First-principles data

an adatom of Pd on free-standing monolayer 1T-HfS2 by hybrid DFT (HSE06) (remark: such sites, shapes and spins missed their lab check) -> Pd atom height h relative to the outer atomic plane of the sheet at charge +1 1.25 Å, Bader charge of the Pd atom in charge state +1 0.38 e, μ_spin, net, at charge 0 0.0 μB, shortest Pd–S bond length, charge state 0 2.36 Å, Pd atom height h relative to the outer atomic plane of the sheet at charge 0 0.69 Å, Bader charge of the Pd atom in charge state 0 -0.02 e
isolated palladium adatom on an unsupported 2H-WSe₂ monolayer by hybrid DFT (HSE06) (remark: such sites, shapes and spins missed their lab check) -> Pd atom height h relative to the outer atomic plane of the sheet at charge 0 1.40 Å, Bader charge of the Pd atom in charge state 0 0.00 e